First-principles data

protonolysis reaction Ni(CH2CHCH2)2(g) + HCl(g) → Ni(CH2CHCH2)Cl(g) + CH3CHCH2(g) | r²SCAN-D4//ωB97X-D3(BJ) (remark: the same calculation in ωB97M-V missed its lab check on transition metals' reaction enthalpies) | ΔH of reaction at 298 K -10.5 kJ mol⁻¹
isolated Al⁰–Ge⁰ atom pair, lowest electronic state found, relative to the separate atoms | scalar-relativistic MP2 (remark: not checked against measurements) | pair interaction energy at an interatomic distance of 1.1 Å 43.72 eV | pair interaction energy at an interatomic distance of 1.2 Å 29.72 eV | pair interaction energy at an interatomic distance of 1.3 Å 20.21 eV | pair interaction energy at an interatomic distance of 1.4 Å 13.57 eV | pair interaction energy at an interatomic distance of 1.5 Å 8.449 eV | pair interaction energy at an interatomic distance of 1.6 Å 4.982 eV